Simulation summary

compound	space group	system	theory	remark	result	experiment
CeNi2As2	I4/mmm	(100) surface, 4.0 Å film	DFT-PBEsol	-	work function 4.56 eV	-
S2Se4Sn3	P3m1	V_Sn^{×} defect (site 3 of 3), 36-atom supercell, referenced to the pure elements	BLYP+D3(BJ)	doubtful: it includes the strain energy of another functional's geometry	formation energy 3.09 eV	-
BaClBr	P4/nmm	(100) surface, 9.9 Å film	rev-vdW-DF2	doubtful: it includes the strain energy of another functional's geometry	surface energy 0.32 J/m²	-
In3GaSeS3	-	sheet	DFT (LDA)	-	energy of mixing from In3GaSe4 and In3GaS4 as such sheets 0.581 meV/atom	-
periclase (MgO)	-	(001) surface plane, film 8.4 angstroms in thickness	DFT-r2SCAN	-	ionization energy 5.45 eV	MgO (Fm-3m): ionisation energy = 6.7 eV (MIES)
ScCuS2	P3m1	(11-20) surface, 5.6 Å film	SevenNet-0+D3(BJ) (machine-learned potential)	-	surface energy 1.05 J/m²	-
Ti2WVO8	Cm	-	PBE+U	-	density of states within about 0.4 eV of the Fermi level 0.198 states/eV per atom; spin polarisation near the Fermi level 5.06 %; largest spin moment on one atom 1.842 μB	-
O4Sb2Zn	P4_2/mbc	Al_Zn defect, site fraction 1/4	revPBE+D3(BJ)	-	theoretical widest gap near the Fermi level 1.845 eV; theoretical gap between filled and empty levels 0.000 eV	-